{"formula": "Ta2Nb4As3Bi3", "sg": "Cm", "case": "+3% biaxial strain in the (100) plane", "xc": "SOGGA", "density of states within about 0.4 eV of the Fermi energy [states/eV per atom]": 0.444}
{"formula": "HfTiPt9In", "sg": "I4/mmm", "case": "at 8 GPa", "xc": "SCAN", "density of states within about 0.4 eV of the Fermi energy [states/eV per atom]": 0.362}
{"formula": "TiCo2", "sg": "I4_1/amd", "xc": "GGA-PBEsol", "density of states within about 0.4 eV of the Fermi energy [states/eV per atom]": 1.112, "spin polarisation of the electronic states near the Fermi level [%]": -5.82}
{"formula": "HfZr5C6", "sg": "C2/m", "case": "+2.25% biaxial strain in the (100) plane, other dimensions held", "xc": "GGA-PBEsol", "density of states within about 0.4 eV of the Fermi energy [states/eV per atom]": 0.165, "ΔE vs. the undeformed cell [meV/atom]": 21.16, "average in-plane normal stress (+ tensile, − compressive) [GPa]": 11.95}